Formula; Symmetry; System; Functional; Remark; Result; measured
MgCd2SSe2; Cmc21; (010) surface, 10.9 Å film; HSE06; -; computed minimum vertical band gap 2.628 eV; -
FrLiMgTe2; I-4m2; (100) surface plane, slab thickness = 11.5 Å; PBEsol; doubtful: the cells may differ in a second way, such as a distortion that only some of them made, so their differences needn't come from the stated change; computed minimum vertical band gap 1.535 eV; -
Cd3Hg2S4Se; I-4m2; (100) surface plane, slab thickness = 6.3 Å; r²SCAN; -; computed minimum vertical band gap 1.318 eV; -
2H delafossite copper aluminum dioxide; -; (10-10) surface plane, slab thickness = 12.3 Å; N12-SX; -; computed minimum vertical band gap 3.449 eV; -
strontium metatantalate; C2/m; -; PBEsol; -; computed minimum vertical band gap 4.140 eV; SrTa2O6 (orthorhombic, Pnma): band gap 4.4 eV
Na2SrO2; P-3m1; (11-20) surface plane, slab thickness = 9.4 Å; HISS+SOC; -; computed minimum vertical band gap 3.580 eV; -
In4P3As; R3m; -; HSE12; -; computed minimum vertical band gap 1.260 eV; -
Cu2SnCl6; R3; 2D slab, layer count 4; HSE06+D3; -; computed minimum vertical band gap 2.232 eV; -
ScSbO4; P21/c; -; r²SCAN; -; computed minimum vertical band gap 2.996 eV; -
Rb2PoCl6; I4/m; (101) surface plane, slab thickness = 11.9 Å; PBEsol; -; computed minimum vertical band gap 3.403 eV; -
K2NiF4-type calcium orthosilicate; -; (001) surface plane, slab thickness = 5.8 Å; HSE06; -; computed minimum vertical band gap 4.297 eV; -
ZrSSe; Pnma; (010) surface plane, slab thickness = 3.8 Å; HSE06; -; computed minimum vertical band gap 2.427 eV; -
Hf5Se6Te4; Cm; sheet, 1 layer; HSE06+D3(BJ); -; computed minimum vertical band gap 0.532 eV; -
Ga2AlBAs4; Cm; (010) surface, 9.6 Å film; HSE06; -; computed minimum vertical band gap 1.528 eV; -
LuTlS2; R-3m; -; HSE06; -; computed minimum vertical band gap 3.181 eV; -
BaSbSe2F; P21/c; -; rev-vdW-DF2; -; computed minimum vertical band gap 1.285 eV; -
potassium difluorodioxoiodate; Pca21; (100) surface plane, slab thickness = 8.3 Å; PBEsol; -; computed minimum vertical band gap 3.946 eV; -
CsAgBr2; -; (100) thin film, approximately 10 Å thick, with Cu on the outermost Ag sites; HSE06; -; computed minimum vertical band gap 3.635 eV; -
AgBS2; P21; -; PBEsol; -; computed minimum vertical band gap 1.283 eV; -
Rb2KOCl; Cmcm; -; PBEsol; -; computed minimum vertical band gap 1.350 eV; -
ramsdellite-type titanium(IV) oxide; -; -; HSE03; -; computed minimum vertical band gap 3.925 eV; TiO2 (anatase, I41/amd): smallest direct gap 3.5 eV
Pb2PdCl6; P21/c; (001) surface plane, slab thickness = 16.1 Å; PBEsol; -; computed minimum vertical band gap 1.634 eV; -
NaCuZrTe3; Pnma; -; HSE06; -; computed minimum vertical band gap 0.655 eV; -
CaMgSbI; R-3m; 2D slab, layer count 2; HSE06+D3; -; "computed minimum vertical band gap 2.733 eV; harmonic mean of the directional hole effective masses 0.299 mₑ"; -
In3Al2N2P3; R3m; (11-20) surface plane, slab thickness = 7.6 Å; HSE06; doubtful: the run may have ended in a false, metastable or unconverged electronic or spin state; computed minimum vertical band gap 1.568 eV; -
In2HfSe3; P21/m; 2D slab, 1-layer slab; HISS+SOC; -; computed minimum vertical band gap 1.250 eV; -
disodium acetylide; Immm; (010) surface plane, slab thickness = 10.8 Å; HSE12; -; computed minimum vertical band gap 4.964 eV; -
LiBeN; P21/c; (001) surface plane, slab thickness = 4.7 Å; r²SCAN; -; computed minimum vertical band gap 1.780 eV; -
Sr2SiO4; P21/m; (100) surface, 10.4 Å film; HSE06; -; computed minimum vertical band gap 4.663 eV; -
Ba2AuO2Br; R-3m; (11-20) surface plane, slab thickness = 4.3 Å; HSE06; -; computed minimum vertical band gap 3.254 eV; -
TlInF3; C2/m; -; HSE06; -; computed minimum vertical band gap 3.679 eV; -
ZrSnS4; Pmc21; sheet, 2 layers; HSE06+D3; -; computed minimum vertical band gap 1.814 eV; -